Simulation summary

OFR2 gives ordered Sn0.3Ge0.7 (I-4m2, No. 119) (remark: doubtful: it includes the strain energy of another functional's geometry) a formation energy of 0.1 eV/atom.

MS2 gives the lanthanum gold selenide LaAuSe (P4/nmm, No. 129) (remark: doubtful: it includes the strain energy of another functional's geometry) a formation energy of -1.1 eV/atom.

MACE-MPA-0 (machine-learned potential) predicts that the W-Cr compound WCr4 (I4/m, No. 87) has a formation energy of 0.1 eV/atom.

HSE predicts that Pb2SSeSnTe (Cm, No. 8) (remark: doubtful: it includes the strain energy of another functional's geometry) has a formation energy of -0.4 eV/atom.

PET-OMat-S (machine-learned potential) gives the Ag-Cu-Ni-Sn compound Ag3Cu2NiSn2 (R3m, No. 160) a formation energy of 0.0 eV/atom.

r²SCAN predicts that Ir2Co7Ni (P3m1) (remark: doubtful: it includes the strain energy of another functional's geometry) has a formation energy of 0.0 eV/atom.

r²SCAN predicts that RbAuC2 (P4/mmm) has a formation energy of 0.1 eV/atom.

GGA-PBEsol gives the zirconium nickel silicide Zr4NiSi4 (C2/m, No. 12) a formation energy of -1.0 eV/atom.

PET-OMat-S (machine-learned potential) gives the rubidium silver hafnium telluride Rb2Ag2HfTe4 (C2/m, No. 12) a formation energy of -0.7 eV/atom.

r²SCAN gives Nb2W2CN2 (C2) (C2 order) a formation energy of -0.5 eV/atom.

PBEsol+D3(BJ) gives cubic perovskite CdCsF3 (Pm-3m, No. 221) a formation energy of -2.5 eV/atom.

MACE-MPA-0 (machine-learned potential) gives the V-W compound V3W5 (Im-3m, No. 229) a formation energy of -0.1 eV/atom.

GGA-PBEsol gives the tungsten chromium oxide W3CrO12 (Cm, No. 8) a formation energy of -2.0 eV/atom.

SevenNet-0 (machine-learned potential) gives the Sr-Au-Cd compound Sr4AuCd3 (Pmm2, No. 25) a formation energy of -0.4 eV/atom.

SCAN+rVV10 predicts that AlB4NP4 (R3m, No. 160) has a formation energy of -0.2 eV/atom.

GGA-PBEsol predicts that Al4B3P7 (Imm2) has a formation energy of -0.3 eV/atom.

MS1 predicts that the Ti-Mo-Fe compound Ti5Mo4Fe (P4/mmm, No. 123) (remark: doubtful: it includes the strain energy of another functional's geometry) has a formation energy of -0.1 eV/atom.

MACE-MPA-0 (machine-learned potential) gives Be2Ge (Fm-3m) a formation energy of 0.2 eV/atom.

HSE predicts that Cd5HgSTe5 (Pmm2, No. 25) has a formation energy of -0.5 eV/atom.

r²SCAN predicts that CuY2PSe2 (I-4m2) has a formation energy of -1.3 eV/atom.

SevenNet-l3i5 (machine-learned potential) predicts that GaHgSSb (R3m, No. 160) has a formation energy of -0.2 eV/atom.

GGA-PBEsol predicts that the scandium manganese germanide ScMnGe (Pnma, No. 62) (remark: not the ground state) has a formation energy of -0.6 eV/atom.

r²SCAN gives ordered Co2TaSi1.5Ge0.5 (Amm2, No. 38) a formation energy of -0.3 eV/atom.

r²SCAN predicts that Pb2SnZr3O9 (P4/mmm) has a formation energy of -2.6 eV/atom.

optPBE-vdW gives the Ru-Rh-Al compound RuRh3Al4 (P4/mmm, No. 123) a formation energy of -1.0 eV/atom.

r²SCAN+SOC gives ordered RhPdSb0.5As0.5 (P4mm, No. 99) (remark: doubtful: it includes the strain energy of another functional's geometry) a formation energy of -0.5 eV/atom.

GGA-PBEsol predicts that CdInPS (R3m, No. 160) has a formation energy of -0.4 eV/atom.

HSE gives the lutetium telluride LuTe (P-6m2, No. 187) (remark: doubtful: it includes the strain energy of another functional's geometry) a formation energy of -1.3 eV/atom.

r²SCAN+rVV10 predicts that CoC4N2H4Br2 (Cmmm, No. 65) has a formation energy of -0.2 eV/atom.

N12 gives the Lu-Ni-Zn-Au compound Lu2Ni8ZnAu (P-4m2, No. 115) a formation energy of -0.4 eV/atom.

GGA-PBEsol gives the La-Li-Bi compound La3Li3Bi4 (I-43d, No. 220) a formation energy of -0.8 eV/atom.

r²SCAN predicts that the platinum molybdenum oxide PtMoO4 (P2/c, No. 13) has a formation energy of -1.4 eV/atom.